{"compound": "InGaZnO4 in a low-density amorphous state at 4.75 g/cm³", "system": "O atom (bonded to 1 In, 1 Ga and 1 Zn; 3.18 Å from the defect) at an O vacancy holding two H (charge 0; as two H on metals; the missing O was bonded to 2 In and 1 Ga; nearest metals Ga at 1.9 Å, In at 2.3 Å, In at 2.3 Å, In at 3.5 Å and Zn at 4.0 Å)", "method": "LAK on r²SCAN geometries", "remark": "such values missed their lab check; a learned potential made the glass; the sign means little, as η is near 1", "nuclear quadrupole coupling constant C_Q of ¹⁷O [MHz]": -3.89}